Computed values

compound & space group & method & result \\
\hline
Cu3SnSe3S & Cm & DFT (r2SCAN) & Cu 3d orbital occupancy per atom 9.7; barycentre of the filled part of the Cu 3d band referenced to the Fermi energy -2.15 eV; Sn 5s orbital occupancy per atom 1.3; barycentre of the filled part of the Sn 5s band referenced to the Fermi energy -8.24 eV; Sn 5p orbital occupancy per atom 2.0; Se 4p orbital occupancy per atom 4.7 \\
Li₃US₄ & P2/c & DFT (r2SCAN) & nearest-neighbour U–S distance 2.53 Å; nearest-neighbour Li–S distance 2.58 Å \\